{"formula": "aqueous reaction CH3C(O)OOH + H16OSi10 (SMILES O[Si]12[SiH2][SiH]3[SiH2][SiH]([SiH2][SiH]([SiH2]3)[SiH2]1)[SiH2]2) → CH3COOH + H16O2Si10 (SMILES O[Si]12O[SiH2][SiH]3[SiH2][SiH]([SiH2][SiH]([SiH2]3)[SiH2]1)[SiH2]2)", "case": "undissociated solutes at 1 mol L⁻¹ in pure water, no explicit solvent molecules", "xc": "ωB97M-V/C-PCM//B3LYP-D4", "remark": "checked against only a few measurements", "ΔG of reaction (25 °C) [kJ/mol]": -503.0}
{"formula": "solution-phase reaction H₃PO₄ + Si₂H₆ → P(O)(OH)₂(OSiH₃) + SiH₄ (solvent: water)", "case": "undissociated solutes at 1 mol L⁻¹ in pure water, no explicit solvent molecules", "xc": "ωB97M-V/SMD//B3LYP-D4", "remark": "checked against only a few measurements", "ΔG of reaction (25 °C) [kJ/mol]": -81.4, "electronic reaction energy ΔE [kJ/mol]": -80.9}
{"formula": "solution-phase reaction H₂O₂ + GeCl₂(OH)(OGeH₃) → GeCl₂(OH)(OOH) + GeH₃(OH) (solvent: water)", "case": "undissociated solutes at 1 mol L⁻¹ in pure water, no explicit solvent molecules", "xc": "LC-ωPBE-D3(BJ)/SMD//B3LYP-D4", "remark": "checked against only a few measurements", "ΔG of reaction (25 °C) [kJ/mol]": 29.2}
{"formula": "the aqueous reaction NH3 + Al(OH)2(OAl(OH)2(H2O))(H2O) → Al(OH)2(NH2)(H2O) + Al(OH)3(H2O)", "case": "undissociated molecules at 1 mol/L in pure water, no explicit solvent", "xc": "ωB97M-V/C-PCM//B3LYP-D4", "remark": "checked against only a few measurements", "ΔG of reaction (25 °C) [kJ/mol]": 21.7}
{"formula": "solution-phase reaction H₂O₂ + GeH₂F(GeH₃) → H₂O + GeHF(OH)(GeH₃) (solvent: water)", "case": "undissociated solutes at 1 mol L⁻¹ in pure water, no explicit solvent molecules", "xc": "PBE0-D3(BJ)/SMD//B3LYP-D4", "remark": "checked against only a few measurements", "ΔG of reaction (25 °C) [kJ/mol]": -371.1}
{"formula": "aqueous reaction H13FSi9 (SMILES F[Si]12[SiH2][SiH]3[SiH2][SiH]([SiH2][SiH]1[SiH2]3)[SiH2]2) + H2O → H15FOSi9 (SMILES O[Si]1(F)[SiH2][SiH]2[SiH2][SiH]([SiH3])[SiH2][SiH]1[SiH2]2)", "case": "undissociated solutes at 1 mol L⁻¹ in pure water, no explicit solvent molecules", "xc": "ωB97M-V/SMD//B3LYP-D4", "remark": "checked against only a few measurements", "ΔG of reaction (25 °C) [kJ/mol]": -74.4, "electronic reaction energy ΔE [kJ/mol]": -98.8}
{"formula": "aqueous reaction Si(OH)3(N(CH3)2) + H3PO4 → CH3(NHCH3) + Si(OH)3(OP(O)(OH)2)", "case": "undissociated solutes at 1 mol L⁻¹ in pure water, no explicit solvent molecules", "xc": "r2SCAN-D4/SMD//B3LYP-D4", "remark": "checked against only a few measurements", "ΔG of reaction (25 °C) [kJ/mol]": -58.1}
{"formula": "solution-phase reaction CH₃C(O)OOH + SiH₂F(GeH₃) → CH₃COOH + SiH₂F(OGeH₃) (solvent: water)", "case": "undissociated solutes at 1 mol L⁻¹ in pure water, no explicit solvent molecules", "xc": "LC-ωPBE-D3(BJ)/SMD//B3LYP-D4", "remark": "checked against only a few measurements", "ΔG of reaction (25 °C) [kJ/mol]": -462.1}
{"formula": "the aqueous reaction HF + Si(OH)3(OHf(OH)3) → SiF(OH)3 + Hf(OH)4", "case": "undissociated molecules at 1 mol/L in pure water, no explicit solvent", "xc": "DLPNO-CCSD(T)/CBS//B3LYP-D4 plus ωB97M-V/SMD solvation", "remark": "checked against only a few measurements; the continuum hydrates HF too weakly", "ΔG of reaction (25 °C) [kJ/mol]": -17.5}
{"formula": "the aqueous reaction Si(CH3)(OSiH3)3 + H3PO4 → Si(CH3)(OSiH3)2(OP(O)(OH)2) + SiH3(OH)", "case": "undissociated molecules at 1 mol/L in pure water, no explicit solvent", "xc": "ωB97M-V/C-PCM//B3LYP-D4", "remark": "checked against only a few measurements", "ΔG of reaction (25 °C) [kJ/mol]": 10.6}
{"formula": "the aqueous reaction H2O + H6N2O2Si2 (SMILES O[Si]1(O)N[SiH2]N1) → Si(OH)3(NHSiH2NH2)", "case": "undissociated molecules at 1 mol/L in pure water, no explicit solvent", "xc": "ωB97M-V/SMD//B3LYP-D4", "remark": "checked against only a few measurements", "ΔG of reaction (25 °C) [kJ/mol]": -90.6, "electronic reaction energy ΔE [kJ/mol]": -129.6}
{"formula": "solution-phase reaction CH₃C(O)OOH + GeH₃(GeH₃) → CH₃COOH + GeH₂(OH)(GeH₃) (solvent: water)", "case": "undissociated solutes at 1 mol L⁻¹ in pure water, no explicit solvent molecules", "xc": "PBE0-D3(BJ)/SMD//B3LYP-D4", "remark": "checked against only a few measurements", "ΔG of reaction (25 °C) [kJ/mol]": -349.7}
{"formula": "solution-phase reaction H₂O + Ge(OH)(GeH₃)₃ → GeH₄ + Ge(OH)₂(GeH₃)₂ (solvent: water)", "case": "undissociated solutes at 1 mol L⁻¹ in pure water, no explicit solvent molecules", "xc": "PBE0-D3(BJ)/SMD//B3LYP-D4", "remark": "checked against only a few measurements", "ΔG of reaction (25 °C) [kJ/mol]": 0.5}
{"formula": "H₃PO₄(aq) + SiCl(OSiH₃)₃(aq) → SiCl(OSiH₃)₂(OP(O)(OH)₂)(aq) + SiH₃(OH)(aq)", "case": "undissociated solutes at 1 mol L⁻¹ in pure water, no explicit solvent molecules", "xc": "PBE0-D3(BJ)/SMD//B3LYP-D4", "remark": "checked against only a few measurements", "ΔG of reaction (25 °C) [kJ/mol]": 21.1}
{"formula": "aqueous transformation of the reactants HCl and Zn(OH)(OSn(OH)₃)(H₂O)₂ into the products Sn(OH)₄ and ZnCl(OH)(H₂O)₂", "case": "undissociated solutes at 1 mol L⁻¹ in pure water, no explicit solvent molecules", "xc": "r2SCAN-D4/SMD//B3LYP-D4", "remark": "checked against only a few measurements", "ΔG of reaction (25 °C) [kJ/mol]": -101.2}
{"formula": "H₃PO₄(aq) + GaCl₂(PH₂)(H₂O)(aq) → P(O)(OH)₂(OGaCl₂(H₂O))(aq) + PH₃(aq)", "case": "undissociated solutes at 1 mol L⁻¹ in pure water, no explicit solvent molecules", "xc": "PBE0-D3(BJ)/SMD//B3LYP-D4", "remark": "checked against only a few measurements", "ΔG of reaction (25 °C) [kJ/mol]": -33.1}